DFT results

| compound | system | functional | remark | result |
|---|---|---|---|---|
| clean Ge(001)-(2×1) surface | reaction GeH3SiH3(g) → GeH3* + SiH3* (dissociative adsorption; the two halves go to facing atoms of two dimer rows) at whichever two nearby dimer atoms give the lowest path (bare Ge and bare Ge), cell cross-section 2.56 nm² parallel to the surface | transition-state theory on rev-vdW-DF2//r2SCAN+rVV10 | r2SCAN+rVV10 missed its lab check on barriers | log10 of the reaction rate per free site in s⁻¹ from the gas at 1 Torr and 300 °C -0.1; log10 of the reaction rate per free site in s⁻¹ from the gas at 1 Torr and 400 °C 0.1; log10 of the reaction rate per free site in s⁻¹ from the gas at 1 Torr and 500 °C 0.3; log₁₀ of the first-order rate constant for reaction from the adsorbed state, in s⁻¹, at 300 °C 7.0; log₁₀ of the first-order rate constant for reaction from the adsorbed state, in s⁻¹, at 400 °C 7.8; log₁₀ of the first-order rate constant for reaction from the adsorbed state, in s⁻¹, at 500 °C 8.4 |
| α-cristobalite SiO2(101) with 4.9 × 10¹⁴ F atoms per cm² | ligand transfer F* + CF3COOH → CF3COO* + HF, which hands CF3COO to a top Si atom (originally bonded to 3 O and 1 F), simulation cell with a 1.63 nm² cross-section parallel to the surface | transition-state theory on rev-vdW-DF2//r2SCAN+rVV10 | r2SCAN+rVV10 missed its lab check on barriers | log10 of the reaction rate per free site (s⁻¹) from the gas at 1 Torr and 150 °C -9.4; log10 of the reaction rate per free site (s⁻¹) from the gas at 1 Torr and 250 °C -7.6; log10 of the reaction rate per free site (s⁻¹) from the gas at 1 Torr and 350 °C -6.4; log10 of the first-order rate constant in s⁻¹ for reaction of the adsorbed reactant at 150 °C -1.5; log10 of the first-order rate constant in s⁻¹ for reaction of the adsorbed reactant at 250 °C 1.0; log10 of the first-order rate constant in s⁻¹ for reaction of the adsorbed reactant at 350 °C 2.7 |